| formula | space group | case | theory | remark | result |
|---|---|---|---|---|---|
| ordered PbS0.5Se0.25Te0.25 | Pm | - | LDA | doubtful: the gap is so narrow that the bands may be inverted | electron band mass 0.45 m₀ |
| cubic SrF2 | - | (110) biaxial strain, ε∥ = +2%, ε⊥ = 0 | LDA | - | ΔE vs. the undeformed cell 6.134 meV atom⁻¹; ⟨σ∥⟩ (tension positive) 3.552 GPa |
| Sn2Si4C3Ge3 | Cm | -1.2% biaxial strain in the (010) plane | r2SCAN | - | lattice parameter a 18.87 Å; b lattice parameter 3.595 Å; unit-cell edge length c 5.948 Å; theoretical density 4.970 g/cc; average nearest-neighbor distance 2.077 Å; shortest center-to-vertex distance in the C coordination polyhedron 1.884 Å |
| TiHf2NbC4 | C2/m | - | r2SCAN | - | computed band-gap energy 0.00 eV |